Computed values

SrPdAsP (Amm2) by DFT-r2SCAN → magnetic moment 0.00 μB per atom
trigonal AcAlI (P-3m1) by r²SCAN+rVV10 (remark: the magnetic order is undecided) → magnetic moment 0.07 μB per atom
L12 LuAl3 (Pm-3m) by DFT-PBEsol → line resistivity at 8 nm linewidth and 300 K (square cross-section) 25.7 uOhm cm
Fe2RuGe (F-43m) by DFT-r2SCAN → vF (rms) 4.53 10⁵ m/s, difference in squared plasma frequency (majority spin minus minority spin) 9.1 eV²